Calculated properties

Formula & Theory & Density of states within about 0.4 eV of the Fermi energy [states/eV per atom] \\
\hline
L12 Rh$_{3}$V & r2SCAN+rVV10 & 0.666 \\